compound	symmetry	case	method	remark	frequency below which phonons carry 50% of the heat [THz]	phonon mean free path Λ corresponding to a normalized cumulative thermal conductivity of 50% [nm]
3C-SiC	F-43m, no. 216	Ni substitutional on Si, charge +2, no free-carrier scattering, 1e20 defects/cm³, 300 K, relaxation-time approximation	r2SCAN + T-matrix and Boltzmann transport	this method missed its lab check on dopants that give free carriers; the defect's scattering is probably a little low; may not be converged in the phonon mesh	2.6	1900